Computed values

VASP (PBEsol with hybrid band edges) predicts that GeO2, doped with 10^18 cm⁻³ Al, grown at 1000 °C with anion share 0.75 and 10^0 bar of hydrogen (remark: hydrogen from H2 or its compound with the anion, whichever gives it the lower chemical potential) has an acceptor level of 0.313 eV.
HSE06 with charged-cell correction gives Nb-doped MoS₂ (10^20.3 cm⁻³) grown at 700 °C with an anion share of 0.7 an acceptor level of 0.167 eV.
HSE (33% exact exchange) gives SnSe with dopant densities of 10^20 cm⁻³ for Na and 10^19.4 cm⁻³ for Pb after growth at 700 °C with anion share 1 an acceptor level of 0.00300 eV.
VASP (PBEsol) gives a solid solution of 20 mol% GaP in GaAs, Mg-doped at a level of 10^19.2 cm⁻³, grown under hydrogen (10^−1.5 bar, 1000 °C, anion share 0.2) and thermally annealed at 375 °C an acceptor level of 0.0240 eV and a supersaturation of -0.123 eV.
HSE06 with charged-cell correction gives a 4H-SiC crystal grown in hydrogen (10^−1 bar, 2100 °C, anion share 1) with Al incorporated at 10^19.1 cm⁻³ and then heat-treated at 1200 °C (remark: hydrogen from H2 or its compound with the anion, whichever gives it the lower chemical potential) an acceptor level of 0.213 eV.
VASP (PBEsol) gives Na-doped Cu₂O (10^19.85 cm⁻³) grown at 835 °C with an anion share of 1 an acceptor level of 0.145 eV.
HSE (33% exact exchange) with charged-cell correction gives GaAs, doped with 10^20.7 cm⁻³ Zn, grown at 1000 °C with anion share 0.75 an acceptor level of 0.0236 eV.
HSE (33% exact exchange) gives SnS, doped with 10^18.9 cm⁻³ K, grown at 500 °C with anion share 1 an acceptor level of 0.00140 eV.